Simulation summary

Crystal & Symmetry & System & Method & Remark & Result \\
\hline
Ti$_{8}$Ga$_{4}$CN$_{3}$ & #164 & - & MS-PBEl & - & density of states within about 0.4 eV of the Fermi energy 0.403 states/eV per atom \\
La$_{4}$Ni$_{4}$FeRu$_{3}$Al$_{8}$ & #121 & - & DFT-PBEsol & - & density of states within about 0.4 eV of the Fermi energy 0.799 states/eV per atom; spin polarization near the Fermi level -12.34 %; maximum local spin moment 1.006 μB; enthalpy of mixing ΔH$_{mix}$ from the P4/nmm end members LaNiRuAl$_{2}$ and LaNiFeAl$_{2}$ 3.520 meV atom⁻¹ \\
Ta2WAl & P4/mmm & neutral Ta-on-Al antisite, 32-atom cell, from the pure elements & DFT-PBEsol & - & E$_{f}$ 0.4 eV \\
Sr$_{2}$TiPd$_{3}$As$_{4}$ & #115 & Ba$_\text{Sr}$, 25% Ba & HSE12s & - & density of states within about 0.4 eV of the Fermi energy 0.331 states/eV per atom \\
Y8ZnAl2 & P-1 & Sr substituting for Y (next to 2 Al, 10 Y and 1 Zn), 1 in 24 & DFT-PBEsol & - & substitutional energy 0.6 eV \\
Sr2Ga3 & Cmcm & - & AM05 & doubtful: it includes the strain energy of another functional's geometry & E$_{f}$ -0.4 eV/atom \\
Ba$_{2}$AgIn$_{7}$ & #115 & Va$_\text{In}$[0] (site 1 of 5), 30-atom cell, from the pure elements & DFT-HSE06 & doubtful: it includes the strain energy of another functional's geometry & E$_{f}$ 0.9 eV \\
Ta2Nb4VN7 & P-6m2 & Hf substituting for Ta, 16.7% Hf & r2SCANh & doubtful & net spin magnetisation per cell 0.111 μB; maximum local spin moment 0.033 μB \\
ZrWMoS$_{6}$ & - & two-dimensional (2D) nanosheet & DFT-PBEsol & - & valence band maximum below the vacuum level 6.1 eV \\
CaMgTaN$_{3}$ & #11 & (100) face, 11.5 Å film & BEEF-vdW & doubtful: it includes the strain energy of another functional's geometry & E$_{surf}$ 2.0 J/m^2 \\
BaMg$_{5}$Pt$_{2}$ & #71 & (010) face, 12.2 Å film & DFT-PBEsol & - & E$_{surf}$ 0.8 J/m^2 \\
BeAg2GeSe4 & I-4 & - & DFT-r2SCAN & - & calculated max. energy gap near E$_{F}$ 1.127 eV; calculated electronic gap between occupied and empty levels 1.127 eV \\